Simulation summary

| crystal | case | functional | remark | log10 of the uptake rate ratio of W(110) to Si3N4 at 150 °C | log10 of the uptake rate ratio of W(110) to Si3N4 at 250 °C | log10 of the uptake rate ratio of W(110) to Si3N4 at 350 °C |
|---|---|---|---|---|---|---|
| bare W(110) against amorphous Si3N4 having 4.3 NH2 and 4.3 NH sites per nm² | initial uptake of bis(cyclopentadienyl)dihydridomolybdenum after the inhibitor (dimethylamino)trimethylsilane (100 Pa; a full layer wherever it stays), at 10 Pa precursor | transition-state theory on rev-vdW-DF2//r²SCAN+rVV10 (no better than guessing on published processes) | this method missed its lab check on sticking probabilities; first steps on ideal surfaces, not a film's selectivity; one patch of a glass that a learned potential made; the slab has a lower form; this approach missed its lab check on selectivity; uptake on W(110) is rough | 8.4 | 6.9 | 5.9 |